Simulation summary

## CoCuAl3 (space group I4mm), on the lattice of RuCuAl3
DFT-PBEsol results
density of states within about 0.2 eV of the Fermi level: 0.540 states/eV per atom
spin polarisation near the Fermi level: -26.02 %
largest spin moment on one atom: 0.201 μB

## Ga4NP2Sb (space group Pmm2)
DFT-r2SCAN results
density of states within about 0.2 eV of the Fermi level: 0.126 states/eV per atom

## Nb2S3Te, two-dimensional structure, +1.6% uniaxial strain along a shortest lattice vector, other dimensions held
DFT (LDA) results
density of states within about 0.2 eV of the Fermi level: 0.855 states/eV per atom
energy relative to the unstrained cell: 1.359 meV/atom
uniaxial stress, positive in tension: 0.823 N/m

## Al4CuCo2 (space group R-3m)
DFT-PBEsol results
density of states within about 0.2 eV of the Fermi level: 0.350 states/eV per atom

## Ti2NbHfSi4 (space group Pmmm)
SCAN results
density of states within about 0.2 eV of the Fermi level: 0.507 states/eV per atom

## FePt6Ni (space group P4/mmm), +2% biaxial strain in the (001) plane, other dimensions held
DFT-r2SCAN results
density of states within about 0.2 eV of the Fermi level: 1.228 states/eV per atom
largest spin moment on one atom: 3.671 μB

## W5Sn (space group Cmmm)
SCAN results
density of states within about 0.2 eV of the Fermi level: 0.716 states/eV per atom

## InAuPdZr (space group F-43m)
SCAN results
density of states within about 0.2 eV of the Fermi level: 0.413 states/eV per atom
mean Fermi velocity: 6.376 10⁵ m/s

## ZrVSe4 (space group P2/m)
vdW-DF results
density of states within about 0.2 eV of the Fermi level: 0.579 states/eV per atom
spin polarisation near the Fermi level: 79.76 %
largest spin moment on one atom: 1.320 μB

## BiSc5Se4 (space group Immm), -0.5% biaxial strain in the (001) plane
DFT-r2SCAN results
density of states within about 0.2 eV of the Fermi level: 0.561 states/eV per atom
energy relative to the unstrained cell: 0.474 meV/atom
mean in-plane stress, positive in tension: -0.747 GPa

## TiAl3-type InPd3
WC results
density of states within about 0.2 eV of the Fermi level: 0.444 states/eV per atom
mean Fermi velocity: 5.898 10⁵ m/s

## AlAgZr (space group P-62m), on the lattice of ZrPtAl
OFR2 results
remark: doubtful: it relaxed to a cell whose proportions differ from the given one's by over 8%
density of states within about 0.2 eV of the Fermi level: 0.510 states/eV per atom